Computed values

crystal	symmetry	system	theory	computed band gap [eV]
niobium hydride (Nb2H)	C222, No. 21	-	PBEsol+DMFT	0.0
gallium aluminum phosphide (GaAl5P6)	C222, No. 21	-	LDA	1.5
AuScS2	R-3m	on the lattice of AuAlS2	PBEsol	0.3
sodium strontium antimonide (NaSrSb)	F-43m, No. 216	-	HSE06	2.2
barium lead hafnium oxide (BaPbHf2O6)	Imm2, No. 44	-	HSE06	4.9
sodium copper silver chloride (Na2CuAg3Cl6)	C2, No. 5	(100) in-plane biaxial strain of -1.2%	PBEsol	1.1
hafnium cobalt copper silicide (HfCoCuSi2)	I-4m2, No. 119	-	r2SCAN	0.0
Au-Ag-In compound Au3Ag2In	P-6m2, No. 187	+1.5% shear deformation between [11-20] and [0001]	HSE06	0.0
Cu3Ge	Pm-3m	-	rSCAN	0.0
Sn2Sb2STe4	P-3m1, No. 164	-	HSE06	0.4
zinc indium titanium oxide (ZnIn2TiO6)	R3, No. 146	uniaxially strained by -3% along [0001]	HSE06	4.0
yttrium gallium aluminum nitride (YGa2AlN4)	Pmm2, No. 25	-	HISS	3.6